Simulation summary

At the r²SCAN-D4//PBE0-D3(BJ) level, the gas-phase reaction TaI5 + H2 → TaHI4 + HI (remark: not checked against measurements) shows a reaction enthalpy at 298 K of 92.0 kJ/mol. At the ωB97M-V//ωB97X-D3(BJ) level, the gas-phase ligand exchange via proton transfer TiF<sub>4</sub> + (CH<sub>3</sub>)<sub>3</sub>CNH<sub>2</sub> → Ti((CH<sub>3</sub>)<sub>3</sub>CNH)F<sub>3</sub> + HF (remark: this method missed its lab check on transition metals' reaction enthalpies) shows a reaction enthalpy at 298 K of 75.4 kJ/mol, a Gibbs energy of reaction at 100 °C and 1 bar of 80.4 kJ/mol, a Gibbs energy of reaction at 200 °C and 1 bar of 82.3 kJ/mol, a Gibbs energy of reaction at 300 °C and 1 bar of 84.0 kJ/mol and a Gibbs energy of reaction at 400 °C and 1 bar of 85.7 kJ/mol. At the CCSD(T)//PBE0-D3(BJ) level, the gas-phase reaction Si3H8 + H2O → SiH2(SiH3)(OH) + SiH4 (remark: not checked against measurements) shows a reaction enthalpy at 298 K of -72.5 kJ/mol. At the RPBE//PBE0-D3(BJ) level, the gas-phase reaction cyclo[C(CH3)(SiI3)CHCHCHCH] → cyclo[C(CH3)(SiI2)CHCHCHCH] + I (remark: not checked against measurements) shows a reaction enthalpy at 298 K of 230.3 kJ/mol. According to ωB97M(2)//PBE0-D3(BJ), the gas-phase reaction TeH(OMe) → TeH2 + HCHO (remark: not checked against measurements) has a reaction enthalpy at 298 K of 22.8 kJ/mol. According to CCSD(T)//PBE0-D3(BJ), the gas-phase reaction AlH2(MeCp) → AlH + MeCpH (MeCpH: 1-methylcyclopentadiene) (remark: not checked against measurements) has a reaction enthalpy at 298 K of 192.8 kJ/mol. According to ωB97M-V//PBE0-D3(BJ), the gas-phase reaction Rh(Me-amd)(CO)2 + NH3 → Rh(NH2)(CO)2 + HMe-amd (Me-amd: N,N'-dimethylacetamidinato) (remark: not checked against measurements) has a reaction enthalpy at 298 K of 132.6 kJ/mol, a Gibbs energy of reaction at 298 K and 1 bar of 123 kJ/mol, a Gibbs energy of reaction at 500 K and 1 bar of 113 kJ/mol and a Gibbs energy of reaction at 700 K and 1 bar of 104 kJ/mol. At the ωB97M-V//ωB97X-D3(BJ) level, the gas-phase abstraction Ru(Me-amd)2(CO)2 + H → Ru(CH3NC(CH3)NCH2)(Me-amd)(CO)2 + H2 (Me-amd: N,N'-dimethylacetamidinate) (remark: this method missed its lab check on transition metals' reaction enthalpies) shows a reaction enthalpy at 298 K of -77.4 kJ/mol, a Gibbs energy of reaction at 100 °C and 1 bar of -79.4 kJ/mol, a Gibbs energy of reaction at 200 °C and 1 bar of -81.1 kJ/mol, a Gibbs energy of reaction at 300 °C and 1 bar of -83.1 kJ/mol and a Gibbs energy of reaction at 400 °C and 1 bar of -85.3 kJ/mol. At the optB88-vdW//PBE0-D3(BJ) level, the gas-phase reaction AlH2Br → AlHBr + H (remark: not checked against measurements) shows a reaction enthalpy at 298 K of 337.1 kJ/mol. At the optB88-vdW//PBE0-D3(BJ) level, the gas-phase reaction CH3CH(OH)CH2NCH2 → CH2CHCH2NCH2 + H2O (remark: not checked against measurements) shows a reaction enthalpy at 298 K of 67.7 kJ/mol. According to PBE0-D3(BJ)//ωB97X-D3(BJ), the gas-phase ligand exchange SiH3N(CH3)2 + BH3 → SiH4 + BH2N(CH3)2 (remark: not checked against measurements) has a reaction enthalpy at 298 K of -128.3 kJ/mol. According to ωB97M(2)//PBE0-D3(BJ), the gas-phase reaction Hdmap → CH3C(CH2)OH + HN(CH3)2 (Hdmap: 1-dimethylamino-2-propanol) (remark: not checked against measurements) has a reaction enthalpy at 298 K of 67.0 kJ/mol.